First-principles data

NiCo2Fe3 (P4/mmm), (001) in-plane biaxial strain of -3.6%; MEAM (force field); energy relative to the unstrained cell 5.604 meV/atom; mean in-plane stress, positive in tension -1.476 GPa
Sn4S5Se3 (P3m1), -4.5% (0001) biaxial strain, out-of-plane dimension fixed; LDA; energy relative to the unstrained cell 52.12 meV/atom; mean in-plane stress, positive in tension -8.945 GPa
luberoite (Pt5Se4), -4.5% (001) biaxial strain, out-of-plane dimension fixed; PET-OMat-S (machine-learned potential); energy relative to the unstrained cell 83.51 meV/atom; mean in-plane stress, positive in tension -17.37 GPa
GaInAs2 (Cm), +1.6% strain applied along the [010] axis; PBEsol; energy relative to the unstrained cell 1.437 meV/atom; uniaxial stress, positive in tension 1.232 GPa
D0a Ni3Ta, -2.4% strain applied along the [001] axis; PET-OMat-S (machine-learned potential); energy relative to the unstrained cell 5.875 meV/atom; uniaxial stress, positive in tension -6.421 GPa
Co9NbTaTi (P4mm), (110) in-plane biaxial strain of +3%; MACE-MPA-0 (machine-learned potential); energy relative to the unstrained cell 26.61 meV/atom; mean in-plane stress, positive in tension 11.37 GPa
disilicon dinitride oxide (Si2N2O) (Cmc21), +2.4% (001) biaxial strain, out-of-plane dimension fixed; PBEsol (remark: doubtful); energy relative to the unstrained cell 15.57 meV/atom
In2GaAlO6 (P-6m2), +2% biaxial strain in the (11-20) plane, other dimensions held; PBEsol; energy relative to the unstrained cell 11.00 meV/atom; mean in-plane stress, positive in tension 7.839 GPa
Tl9Sb2AsS9 (P3m1), +3% biaxial strain in the (11-20) plane; PET-OMAD-S (machine-learned potential); energy relative to the unstrained cell 5.129 meV/atom; mean in-plane stress, positive in tension 0.991 GPa
MgHgSeTe (R3m), -4.5% uniaxial strain along [1-100], other dimensions held; MACE-MPA-0 (machine-learned potential); energy relative to the unstrained cell 12.74 meV/atom; uniaxial stress, positive in tension -2.831 GPa
Pb3Sn2S2Se3 (R3m), +3% biaxial strain in the (001) plane; MACE-MPA-0 (machine-learned potential); energy relative to the unstrained cell 4.812 meV/atom; mean in-plane stress, positive in tension 1.012 GPa
ZnMgO2 (P3m1), +3% (0001) biaxial strain, out-of-plane dimension fixed; SevenNet-l3i5 (machine-learned potential); energy relative to the unstrained cell 18.86 meV/atom; mean in-plane stress, positive in tension 7.681 GPa
silica (SiO2) (P213), +2.4% [110] uniaxial strain, lateral dimensions fixed; non-SCC DFTB (tight binding); energy relative to the unstrained cell -2.617 meV/atom; uniaxial stress, positive in tension 1.645 GPa
Na2O (Pnma), +3% uniaxial strain along [100], other dimensions held; r2SCAN; energy relative to the unstrained cell 3.565 meV/atom; uniaxial stress, positive in tension 2.883 GPa
CoFe3 (Cmmm), +3% strain applied along the [010] axis; SevenNet-l3i5 (machine-learned potential); energy relative to the unstrained cell 4.381 meV/atom; uniaxial stress, positive in tension 4.619 GPa
W3Mo (P2/m), -1.5% uniaxial strain along [100]; LDA (remark: doubtful); energy relative to the unstrained cell 4.362 meV/atom
BeIBr (Ima2), (001) in-plane biaxial strain of -1.2%; r2SCAN+D3(BJ); energy relative to the unstrained cell 0.722 meV/atom; mean in-plane stress, positive in tension -0.316 GPa
hexagonal boron nitride, (0001) in-plane biaxial strain of +2%; rVV10; energy relative to the unstrained cell 22.45 meV/atom; mean in-plane stress, positive in tension 18.72 GPa
CoPd (Cmmm), +2% uniaxial strain along [001], other dimensions held; MACE-MPA-0 (machine-learned potential); energy relative to the unstrained cell 3.710 meV/atom; uniaxial stress, positive in tension 4.333 GPa
Ge3Si7 (Cm), -2.4% strain applied along the [010] axis; SevenNet-l3i5 (machine-learned potential); energy relative to the unstrained cell 4.536 meV/atom; uniaxial stress, positive in tension -2.801 GPa
Si9C (Imm2), under +6.75% shear between [001] and [010]; Tersoff (force field); energy relative to the unstrained cell 20.37 meV/atom; shear stress 5.449 GPa
cobalt aluminide (CoAl) (R-3m), (0001) in-plane biaxial strain of +2%; MACE-MPA-0 (machine-learned potential); energy relative to the unstrained cell 8.147 meV/atom; mean in-plane stress, positive in tension 5.048 GPa
Al3P2As (P3m1), (10-10) in-plane biaxial strain of +2.25%; PET-MAD-S 1.6 (machine-learned potential); energy relative to the unstrained cell 10.47 meV/atom; mean in-plane stress, positive in tension 3.363 GPa
TaTiLaO6 (Pna21), (001) in-plane biaxial strain of -1.5%; PET-OMAD-S+D3(BJ) (machine-learned potential); energy relative to the unstrained cell 5.503 meV/atom; mean in-plane stress, positive in tension -4.804 GPa